Computed values

* PTeAsSe₂, sheet, uniaxial strain of +3% in the sheet plane, transverse to the shortest primitive vector: PW91 (remark: doubtful: the k-points may have missed a band edge, or a crossing of bands) ionization potential 4.49 eV
* LaGeAlTiO₆ (No. 216), constrained to the LaSnAlTiO₆ lattice: HSE06 computed smallest direct gap 4.165 eV
* Li2TaNbO6 (C2), +2.4% uniaxial strain along [010]: SevenNet-l3i5+D3(BJ) (machine-learned potential) elastic strain energy 3.298 meV/atom, uniaxial stress σ (positive in tension) 3.729 GPa
* TaWN₂ (No. 156): r²SCAN+rVV10 mean density of states in a window of roughly ±0.2 eV centred on EF 0.578 states/eV per atom
* Al₇P₄As₃ (No. 160), R3m-ordered, unlike-pair fraction 14%: PET-OMAD-S (machine-learned potential) volume per atom 21.5 A^3/atom
* CaBaZr2O6 (Amm2): LDA electron band mass 0.62 m₀
* TaPb₂CGe₂ (No. 156): PET-OMAD-S (machine-learned potential) (remark: doubtful: it relaxed to a cell whose proportions differ from the given one's by over 8%; without LO-TO splitting) highest Γ-point phonon frequency 499 cm⁻¹
* HfSn₃Se₆S₂, sheet, -0.75% in-plane biaxial strain: PBE0@PBE computed smallest direct gap 1.598 eV
* InAl₂P₂N (No. 156): PBE (remark: without LO-TO splitting) highest Γ-point phonon frequency 516 cm⁻¹
* ZrPtS₂Se₂, sheet, ΔL/L0 = +3% along the in-plane direction orthogonal to a shortest lattice vector, other dimensions clamped: TPSS (remark: doubtful) CBM depth below vacuum 4.84 eV
* WNb2CN2 (P-6m2): WC mean density of states in a window of roughly ±0.2 eV centred on EF 0.271 states/eV per atom
* Ag₆InSn (No. 123), under uniaxial strain of +2% in the [001] direction, other dimensions fixed: SevenNet-0 (machine-learned potential) elastic strain energy 2.038 meV/atom, uniaxial stress σ (positive in tension) 1.655 GPa
* Bi₅SbSe₉, sheet: PBEsol ΔHf -0.34 eV atom⁻¹
* Zr4CdAlC2 (P-6m2), +1.5% biaxial strain in the (0001) plane, other dimensions held: LDA mean density of states in a window of roughly ±0.2 eV centred on EF 0.613 states/eV per atom
* BiScSe₂Te, sheet: PBE (remark: doubtful) ionization potential 5.37 eV
* TaMo₃C₄ (No. 221), constrained to the TaTi₃C₄ lattice: PBE computed band gap 0.00 eV
* Hf3CoNi2P3 (Amm2): PET-OMat-S (machine-learned potential) (remark: without LO-TO splitting) highest Γ-point phonon frequency 377 cm⁻¹
* SiZrO4 (Cmmm): PBEsol computed band gap 1.26 eV; vs expt.: SiZrO4 (amorphous): band gap 6.0 eV
* Ti₂TaVS₈ (No. 35): PBEsol (remark: doubtful) maximum atom-resolved spin moment 0.893 μ_B
* TaNb2N3 (P-3m1), at 5 GPa: r²SCAN volume change -1.465 %
* TaVN₂ (No. 123), P = 5 GPa: PBEsol volume change -1.391 %
* fluorite-type MgF₂, -3% uniaxial deformation along [110]: rSCAN elastic strain energy 1.545 meV/atom, uniaxial stress σ (positive in tension) -1.628 GPa
* ordered In₀.₅Al₀.₅P₀.₅Sb₀.₅ (No. 160): LDA (remark: without LO-TO splitting) highest Γ-point phonon frequency 417 cm⁻¹
* SnCuO₂ (No. 6): MACE-MPA-0 (machine-learned potential) bulk modulus 79 GPa